DFT results

When wurtzite GaN with 12.5% Zn and 12.5% Ge on the cation sublattice (σ = 0, monodomain, single SQS configuration, Ga36Zn6Ge6N48) is calculated with r²SCAN (remark: not checked against measurements), the piezoelectric constant e33 is 0.65 C/m², the piezoelectric constant e31 is -0.39 C/m², the piezoelectric constant e15 is -0.27 C/m² and the piezoelectric constant e31,f of a clamped film is -0.56 C/m².
When polar orthorhombic (Pca21) Hf0.5Zr0.5O2 with Mg on 6.25% of the cation sites and compensating vacancies on 3.12% of the O sites ((111) film at -2% biaxial strain, one quasi-random Hf15Zr15Mg2O62 cell, single domain, axis 1 the long one and 3 along the polarization as counted from fluorite) is calculated with DFT-LDA (remark: not checked against measurements), the piezoelectric constant e33 is -1.39 C/m², the piezoelectric constant e31 is 0.12 C/m², the piezoelectric constant e32 is -1.20 C/m², the piezoelectric constant e15 is 0.09 C/m² and the piezoelectric constant e24 is 0.84 C/m².